Compound & Case & Method & Remark & Distance from Pd to its nearest neighbor [Å] \\
\hline
interstitial Pd atom in amorphous hydrogenated silicon carbonitride, a-SiCN:H, containing 39 at.% H & defect charge +1, energetically preferred site of each cell, arithmetic mean over cells & r2SCAN & this method missed its lab check; the glass is a bond-switching model & 1.84 \\